DFT results

| Formula | Symmetry | System | Theory | Remark | Result |
|---|---|---|---|---|---|
| cubic Y2O3 | Ia-3 | Be on Y's site, site 8a at 0 0 0 | HSE06 | - | emission linewidth at room temperature for electron capture by the 0 charge state 0.68 eV |
| BaSiO3 | P212121 | potassium on the barium site | r²SCAN with HSE06 band edges | further charges may be stable | emission linewidth at room temperature for electron capture by the 0 charge state 0.76 eV |
| barium indium oxide (BaIn2O4) | P21/m | vacant barium site | r²SCAN with HSE06 band edges | - | emission linewidth at room temperature for electron capture by the -1 charge state 0.58 eV |
| magnesium cadmium zinc selenide (Mg2CdZnSe4) | I-42m | cobalt on the magnesium site | r²SCAN+rVV10 with HSE06 band edges | - | emission linewidth at room temperature for electron capture by the +1 charge state 0.28 eV |
| inverse spinel Mg2SnO4 | Imma | nitrogen on the oxygen site, site 8i at 0.23 0.25 0.0 | r²SCAN with HSE06 band edges | - | emission bandwidth at room temperature for hole capture by a center of charge -1 0.63 eV |
| Sr2TeF2 | I4/mmm | interstitial fluorine | r²SCAN with HSE06 band edges | - | emission linewidth at room temperature for electron capture by the 0 charge state 0.56 eV |
| Y2Si2O7 | P21/m | N on O's site, site 2e at 0.99 0.25 0.34 | r²SCAN with HSE06 band edges | - | emission linewidth at room temperature for electron capture by the 0 charge state 0.79 eV |
| yttrium scandium oxide (YSc3O6) | P21/m | interstitial oxygen | r²SCAN with HSE06 band edges | further charges may be stable | emission linewidth at room temperature for electron capture by the -1 charge state 0.78 eV |